Simulation summary

Q: What does transition-state theory on PBEsol give for a single Rh adatom at a B step (with a triangular microfacet) of Ru(0001) (remark: the same calculation in r2SCAN+rVV10 missed its lab check on barriers; the prefactor is assumed, and may be tenfold off)?
A: The push-out rate per path for descending the step at 25 °C is 0.19 s⁻¹, the push-out rate per path for descending the step at 100 °C is 88 s⁻¹, the push-out rate per path for descending the step at 250 °C is 97000 s⁻¹ and the push-out rate per path for descending the step at 400 °C is 4.7e+06 s⁻¹.

Q: What does r2SCAN+rVV10 give for Pca2_1 ZrO₂:(Al,Ti) with 12.5% Al and 6.25% Ti on the cation sublattice and 3.12% charge-compensating V_O on the O sublattice (fully relaxed, one Zr₂₆Al₄Ti₂O₆₂ special quasirandom structure (SQS), single-domain, x_1 along the long axis and x_3 along P, with P referenced to fluorite) (remark: not checked against measurements)?
A: The second-order elastic constant C44 is 69 GPa, the second-order elastic constant C55 is 48 GPa and the second-order elastic constant C66 is 80 GPa.

Q: What does B2GP-PLYP-D3(BJ)//ωB97X-D3(BJ) give for the gas-phase ion-pair dissociation e⁻ + SiOF → SiF⁺ + O⁻ + e⁻ (remark: not checked against measurements)?
A: The 0 K thermochemical threshold energy is 11.61 eV.

Q: What does B3LYP-D4/C-PCM give for the second intermediate in the aqueous cleavage of the Si-N bond of SiF3-N(SiH3)2 (a cluster model of silicon nitride) by NH2O⁻ (3 further explicit waters, etchant at 1 mol/L, associative path; at this point: adduct)?
A: The Si–N(leaving group) distance is 1.864 angstrom, the length of the new Si-O bond is 1.751 angstrom and the ∠(new ligand–central atom–leaving group) is 172 °.